crystal, symmetry, method, remark, formation energy referenced to the Immm phases of GaO and AlO [meV/atom]
ordered Al0.5Ga0.5O, "Imm2, orthorhombic", PBEsol, doubtful: the cell and its end members may not have kept one structure, -49.60